Calculated properties

According to DFT (PBE), CuFeSe2 (P3m1) (+1.5% biaxial strain in the (0001) plane, other dimensions held) has a magnetic moment of 0.96 μB per atom.

At the PET-OMat-S (machine-learned potential) level, sinoite (disilicon dinitride oxide) shows a lowest optical phonon at the zone centre (negative if imaginary) of 175.4 cm⁻¹.

According to DFT (PBEsol), InGaP2 (P3m1) has a volume of 22.6 Å³ per atom.

At the HSE06@PBE level, InAlO₃ (No. 74) shows a calculated band gap of 3.47 eV.